At the DFT-HSE06 level, HfPt$_{2}$ (No. 69) shows a density of states within about 0.4 eV of the Fermi energy of 0.413 states/eV per atom. According to DFT-PBEsol, K2CdSnS4 (I-4) (at 2 GPa) (remark: without LO-TO splitting) has a highest-frequency Γ mode without LO–TO splitting of 362 cm-1. At the DFT-PBEsol level, In4PBi2Sb (P-4m2) (remark: without LO-TO splitting) shows a highest-frequency Γ mode without LO–TO splitting of 256 cm-1. At the PET-OMAD-S (machine-learned potential) level, Y$_{3}$InAg$_{2}$ (No. 164) shows a v$_{t}$ (polycrystal) of 1.871 km s⁻¹ and a θ$_{D}$^el of 217.1 K.